Computed values

At the rev-vdW-DF2//r²SCAN+rVV10 level, a neutral As atom on N's site in H-terminated GaN(000-1) (H on three top atoms in four, 1.05 nm² cell) (remark: r2SCAN+rVV10 missed its lab check) shows a segregation energy from the fifth atomic layer to the top atomic layer (a covered site) (negative if favourable) of -0.58 eV, a segregation energy from the fifth atomic layer to the top atomic layer (a threefold site) (negative if favourable) of -2.63 eV and a segregation energy from the fifth atomic layer to the third atomic layer (negative if favourable) of -0.40 eV. According to rev-vdW-DF2, an ordered monolayer of the phosphonic acid C12H27O3P (R-PO(OH)2 → RPO3H* + H*, R = dodecyl, H* on a surface anion) on bare rutile SnO2(110) (3.11 molecules per nm², 2 per cell) (remark: this kind of calculation missed its lab check; sensitive to the slab's thickness; such tilts were far too large; a proton has passed between the heads, so the equation gives their average form) has a mean tilt of the tails from the surface normal of 56.5 degrees. At the r²SCAN+rVV10 level, the reaction H(g) + SiH2Cl* → SiH2* + HCl(g) (abstraction by a radical) at a surface C atom on otherwise H-covered diamond(111) (a neighbouring C bears H, 0.88 nm² cell) (remark: this method missed its lab check on barriers) shows an activation barrier (from the adsorbed state) of 0.43 eV, a transition-state energy (relative to the separated reactants) of 0.32 eV, a reverse barrier (from the adsorbed products) of 0.51 eV and an overall barrier (largest rise from any state to a later one, desorption included) of 0.43 eV. At the RPBE ΔSCF on r²SCAN+rVV10 geometries level, a Si atom (in C3H9Si; bonded to 3 C, and to 2 Cu of the surface) of the adsorbed product of the step SiMe3(NMe2) → SiMe3* + NMe2* on uncovered (110) face of copper (coverage 0.93 per nm²) (remark: its lab check passed, but had no case like this; the product may have lower forms) shows a core-level Si 2p3/2 binding energy (from the Fermi level, calibrated to one measured line) of 99.42 eV.